Calculated properties

When Sc on Al's site next to interstitial N in wurtzite AlN in P63mc (charge +2, spin 1/2, about Cs symmetry, nucleus: N with 3 Al at 1.86 to 1.91 Å and 1 Sc at 2.02 Å, 2.8 Å from the atom with the most spin, mean of 2 alike) is calculated with DD-PBE0 on HSE06 geometries, the isotropic ¹⁴N hfcc is 1.59 MHz, the axial part b of the ¹⁴N hyperfine interaction (A∥ = a_iso + 2b) is 1.11 MHz, the quadrupolar coupling constant CQ for nitrogen-14 is -1.08 MHz and the Voronoi atomic spin population ρ is 0.017 electrons.
When the boron–fluorine complex (BGa–FN) in wurtzite gallium nitride (charge +1, spin 1/2, about C1 symmetry, nucleus: N with 4 Ga at 1.94 to 1.96 Å, 1.96 Å from the atom with the most spin) is calculated with PBEsol on HSE06 geometries (remark: this charge is never the stable one), the isotropic ¹⁴N hfcc is 22.9 MHz, the axial part b of the ¹⁴N hyperfine interaction (A∥ = a_iso + 2b) is 2.03 MHz, the quadrupolar coupling constant CQ for nitrogen-14 is 0.31 MHz and the Voronoi atomic spin population ρ is 0.048 electrons.
When a Zn atom occupying a B lattice site in BN in #216 (charge 0, spin 1/2, about C3v symmetry, nucleus: N with 4 B at 1.55 to 1.57 Å, 5.36 Å from the atom with the most spin, mean of 3 alike) is calculated with r2SCAN on HSE06 geometries (remark: in a test radical the isotropic part was over 25% off the all-electron value), the isotropic ¹⁴N hfcc is 1.71 MHz and the axial part b of the ¹⁴N hyperfine interaction (A∥ = a_iso + 2b) is 0.96 MHz.